Computed values

Task: estimate the HSE12s result for a SnBr$_2$(10$\bar{1}$0) slab (P6$_3$/m) (14.3 Å film).
Answer: CBM depth below vacuum 3.50 eV

Task: estimate the r²SCAN result for a neutral O vacancy (site 4 of 8) in Mg5Zn3O8 (Pm) (32-atom cell).
Answer: avg. 1NN radial relaxation around the defect (+ outward, − inward) -0.031 Å and largest displacement magnitude among host-lattice atoms 0.257 Å

Task: estimate the PET-OMat-S (machine-learned potential) result for the neutral point defect $\mathrm{v_{V}}$ in MgVCo$_2$ (P4/mmm) (32-atom cell, from the pure elements).
Answer: ΔE$_f$ 2.62 eV

Q: What does r2SCAN+SOC give for the (110) surface of Nb3Au (P4/mmm) (9.5 Å film) (remark: doubtful: it includes the strain energy of another functional's geometry)?
A: The surface energy γ is 2.02 J m⁻².

Task: estimate the r²SCAN result for the (001) surface of Sr2Pd2In3 (C2/m) (13.9 Å film).
Answer: surface energy γ 0.88 J m⁻²

Task: estimate the MACE-MPA-0 (machine-learned potential) result for the point defect $\mathrm{In_{Zn}}$ in MgHg$_2$Zn$_2$Se$_5$ (I$\bar{4}$m2) (1 in 10).
Answer: energy of substitution 0.48 eV

Task: estimate the r2SCAN+D4 result for a neutral Se vacancy in CuSeO4 (C2/c) (36-atom cell).
Answer: net μ$_{spin}$ per cell 4 Bohr magnetons and maximum site-projected spin moment 0.694 Bohr magnetons

Q: What does r²SCAN give for CdAt$_2$ (C2/m)?
A: The electron band mass is 0.14 m0.